Computed values

Formula, Space group, Method, Energy liberated by reaction with solid Al [eV per Al atom], Weight gain in the first step of aluminum uptake [%]
intermetallic ZrNiAl, P-62m, DFT (r2SCAN), 0.67, 24.0